Computed values

crystal, symmetry, theory, remark, formation energy referenced to the I4/mmm phases of RbIr2As2 and RbFe2As2 [meV per atom]
RbFeIrAs2, I-4m2, DFT-LDA, doubtful, 6.743